We ran derived from r²SCAN and from the RPA on formation and cohesion (on r²SCAN's orbitals) on FeAlO3 [R3c] and found that its excess of the RPA's formation energy over the functional's is -0.051 eV per atom. When La3Ni4Ge4 [Immm] is calculated with derived from r²SCAN and from the RPA on formation and cohesion (on r²SCAN's orbitals), the excess of the RPA's formation energy over the functional's is 0.039 eV per atom.